Zr4RuPd (P4/mmm) by RPA@r2SCAN -> heat of formation -0.5 eV/atom
Fe₄Pt₃Co (C2/m) by PET-OMat-S (machine-learned potential) -> heat of formation -0.2 eV/atom
V₂Co₃Ni₃ (Pmmm) by PET-OMat-S (machine-learned potential) -> heat of formation -0.2 eV/atom
Zn₈Se₅STe₂ (F222) by DFT-r2SCAN -> heat of formation -0.4 eV/atom
Ba₄Ir₄Ga₂SiGe (I4mm) by DFT-r2SCAN -> heat of formation -0.6 eV/atom
Ga7P4Sb3 (R3m) by MACE-MPA-0 (machine-learned potential) -> heat of formation -0.2 eV/atom
NiPd₇Al₈ (Cm) by PET-OMat-S (machine-learned potential) -> heat of formation -0.7 eV/atom
CdGaPSe (R3m) by DFT-HSE06 (remark: doubtful: it includes the strain energy of another functional's geometry) -> heat of formation -0.5 eV/atom
Co₃Pd₅ (P2/m) by DFT-r2SCAN (remark: not the ground state) -> heat of formation 0.0 eV/atom
Hg2CrAl3O8 (R-3m) by DFT-HSE06 (remark: doubtful: it includes the strain energy of another functional's geometry) -> heat of formation -2.2 eV/atom
Y₃SiN (Cmcm) by WC (remark: doubtful: it includes the strain energy of another functional's geometry) -> heat of formation -1.2 eV/atom
Ru2Cu4Al5In3 (C2) by DFT-r2SCAN (remark: doubtful: it includes the strain energy of another functional's geometry) -> heat of formation -0.2 eV/atom
KNaMgCdBi₂ (Pmm2) by DFT (LDA) -> heat of formation -0.4 eV/atom
AgSnBi (P-43m) by DFT-PBEsol -> heat of formation 0.0 eV/atom
ScBr₂I (C2/m) by vdW-DF -> heat of formation -2.0 eV/atom
ZrRh₆Ga (P4/mmm) by r2SCAN-L (remark: doubtful: it includes the strain energy of another functional's geometry) -> heat of formation -0.5 eV/atom